trigonal VTaCSe2 [#156], -0.75% biaxial strain in the (11-20) plane; HSE06+D3(BJ) (remark: without LO-TO splitting); highest phonon wavenumber at q = 0 (without LO–TO splitting) 643 cm-1
MgCd4Te5 [I-4m2], -1% biaxial strain in the (001) plane; hybrid DFT (HSE06) (remark: without LO-TO splitting); highest phonon wavenumber at q = 0 (without LO–TO splitting) 273 cm-1
CsCuO [Cmcm]; DFT (r2SCAN) (remark: without LO-TO splitting); highest phonon wavenumber at q = 0 (without LO–TO splitting) 631 cm-1
cubic ordered Ta0.5Nb0.5Cr2 [#216], on the lattice of HfNbCr4; hybrid DFT (HSE06) (remark: without LO-TO splitting); highest phonon wavenumber at q = 0 (without LO–TO splitting) 386 cm-1